Calculated properties

Mo2Ru3Ni (space group No. 156), (11-20)-oriented surface, d_slab = 6.8 Å
functional: PBEsol
mean density of states in a window of roughly ±0.2 eV centred on E_F: 1.272 states/eV per atom

ScZrIrAg (space group No. 216), (110)-oriented surface, d_slab = 9.3 Å
functional: HSE06
mean density of states in a window of roughly ±0.2 eV centred on E_F: 0.619 states/eV per atom

HfZrCSi (space group No. 123), (110)-oriented surface, d_slab = 10.0 Å
functional: MS-B86bl
mean density of states in a window of roughly ±0.2 eV centred on E_F: 0.176 states/eV per atom

PtNiSb4 (space group No. 10), (110)-oriented surface, d_slab = 12.6 Å
functional: r2SCAN
mean density of states in a window of roughly ±0.2 eV centred on E_F: 0.278 states/eV per atom

AuPd2InSn2 (space group No. 164), (11-20)-oriented surface, d_slab = 9.1 Å
functional: PBEsol
mean density of states in a window of roughly ±0.2 eV centred on E_F: 0.488 states/eV per atom

CrCo4 (space group I4/m), (110) surface, 3.9 Å film
functional: PBEsol
remark: doubtful
mean density of states in a window of roughly ±0.2 eV centred on E_F: 1.503 states/eV per atom
near-E_F spin polarization: -39.66 %
maximum spin magnetic moment on a single atom: 1.593 μ_B

GaAl2PAs2 (space group No. 71), (100)-oriented surface, d_slab = 5.4 Å
functional: LDA
mean density of states in a window of roughly ±0.2 eV centred on E_F: 0.494 states/eV per atom

Co2PtNi4 (space group No. 44), (010)-oriented surface, d_slab = 7.0 Å
functional: r2SCAN
mean density of states in a window of roughly ±0.2 eV centred on E_F: 1.042 states/eV per atom
near-E_F spin polarization: -71.95 %
maximum spin magnetic moment on a single atom: 2.097 μ_B

ZrNb3C3 (space group No. 160)
functional: HSE06
mean density of states in a window of roughly ±0.2 eV centred on E_F: 0.601 states/eV per atom

SrIrNiZn (space group No. 160)
functional: HSE06
mean density of states in a window of roughly ±0.2 eV centred on E_F: 0.380 states/eV per atom
average Fermi velocity: 5.552 10⁵ m/s

ZrTa2SiC4 (space group No. 156), (11-20)-oriented surface, d_slab = 8.4 Å
functional: r2SCAN
mean density of states in a window of roughly ±0.2 eV centred on E_F: 0.280 states/eV per atom

SnGe4 (space group I41/a)
functional: LDA
mean density of states in a window of roughly ±0.2 eV centred on E_F: 0.018 states/eV per atom